Calculated properties

Formula  Symmetry  System  Method  Remark  Result
Ruddlesden-Popper Cd2Rb3Cl7  -  -  PBEsol  -  wavenumber of the lowest-lying optical phonon at the Brillouin zone centre (negative if imaginary) 26.51 1/cm; average high-frequency dielectric constant 3.077; orientationally averaged refractive index in the long-wavelength limit 1.754; optical anisotropy Δn (ne − no) -0.027
cubic PtMgTe  F-43m  -  PET-MAD-S 1.6 (machine-learned potential)  -  wavenumber of the lowest-lying optical phonon at the Brillouin zone centre (negative if imaginary) 113.1 1/cm
L10 IrV  P4/mmm  -  PBEsol+D3(BJ)-ATM  -  wavenumber of the lowest-lying optical phonon at the Brillouin zone centre (negative if imaginary) 190.1 1/cm
ScGaZnO4  R3m  -  PBEsol  -  wavenumber of the lowest-lying optical phonon at the Brillouin zone centre (negative if imaginary) 100.7 1/cm; average high-frequency dielectric constant 4.456; orientationally averaged refractive index in the long-wavelength limit 2.111; optical anisotropy Δn (ne − no) -0.022
trigonal Cd4Zn2SeTe5  P3m1  under biaxial strain of -1.5% in the (0001) plane  r²SCAN  -  wavenumber of the lowest-lying optical phonon at the Brillouin zone centre (negative if imaginary) 19.99 1/cm
tetragonal SnPtPd2  P4/mmm  -  HISS  -  wavenumber of the lowest-lying optical phonon at the Brillouin zone centre (negative if imaginary) 96.38 1/cm
hexagonal GeSb4Te7  P-3m1  +2.4% uniaxial strain along [1-100], other dimensions held  rVV10  -  wavenumber of the lowest-lying optical phonon at the Brillouin zone centre (negative if imaginary) -46.31 1/cm
orthorhombic PdV5  Cmmm  uniaxial strain ε = -1.5% along [001]  MEAM (force field)  doubtful: it relaxed to a cell whose proportions differ from the given one's by over 8%  wavenumber of the lowest-lying optical phonon at the Brillouin zone centre (negative if imaginary) 140.3 1/cm